{"compound": "AsIn₆N₄P", "space_group": "P3m1", "system": "As_In⁰ (site 5 of 6), 36-atom cell", "method": "PBE0", "largest local spin magnetic moment μ_spin [μ_B]": 0.000}
{"compound": "Nb₃S₈Ta", "space_group": "Imm2", "method": "PET-OMat-S (machine-learned potential)", "remark": "doubtful: it includes the strain energy of another functional's geometry", "enthalpy of formation [eV/atom]": -1.02}
{"compound": "(110) La₂MgZn surface", "space_group": "P4/mmm", "system": "10.7 Å film", "method": "HISS", "electronic DOS in a window of about ±0.2 eV centered on the Fermi energy [states/eV per atom]": 0.581}
{"compound": "(010) CoNi₃Pt₃ surface", "space_group": "Imm2", "system": "3.6 Å film", "method": "SevenNet-0 (machine-learned potential)", "surface energy [J m-2]": 1.82}
{"compound": "Ag₃Pd₁₃", "space_group": "Amm2", "system": "V_Pd⁰ (site 4 of 7), 32-atom cell", "method": "DFT-r2SCAN", "electronic DOS in a window of about ±0.4 eV centered on the Fermi energy [states/eV per atom]": 1.261}
{"compound": "(111) L12 ytterbium trialuminide surface", "system": "9.7 Å film", "method": "DFT-r2SCAN", "average nearest-neighbor distance [angstrom]": 2.856, "height difference between the highest and lowest nuclei in the film [angstrom]": 7.694, "closest atom–atom distance [angstrom]": 2.788}
{"compound": "Pd₆WZn", "space_group": "P4/mmm", "system": "Pd_W⁰, 32-atom cell", "method": "DFT-r2SCAN", "electronic DOS in a window of about ±0.4 eV centered on the Fermi energy [states/eV per atom]": 0.622}
{"compound": "inverse Heusler CoFe₂Ge", "method": "DFT-PBEsol", "bulk modulus K [GPa]": 226}
{"compound": "(110) C₃FeLa₃ surface", "space_group": "Cmcm", "system": "13.4 Å film", "method": "SOGGA", "electronic DOS in a window of about ±0.2 eV centered on the Fermi energy [states/eV per atom]": 0.643, "spin polarization near EF [%]": -7.41, "largest local spin magnetic moment μ_spin [μ_B]": 0.686}
{"compound": "Nb₁₄WZn", "space_group": "P4/mmm", "system": "W_Nb⁰ (site 1 of 5), 32-atom cell", "method": "r2SCAN+SOC", "electronic DOS in a window of about ±0.4 eV centered on the Fermi energy [states/eV per atom]": 1.017}
{"compound": "B20 RuGe", "space_group": "P213", "system": "Sn substituting for Ru, 1 in 16", "method": "PBEsol0", "remark": "doubtful", "total magnetic moment per cell [μ_B]": 0.250, "largest local spin magnetic moment μ_spin [μ_B]": 0.151}
{"compound": "(100) SSbU surface", "space_group": "P4/nmm", "system": "6.0 Å film", "method": "DFT-PBEsol", "work function [eV]": 3.92}